At the RS-DDH level, Mg2PbCl6 (space group P-31m, trigonal) (+1.5% biaxial strain in the (0001) plane) shows a calculated band-gap energy of 6.2 eV.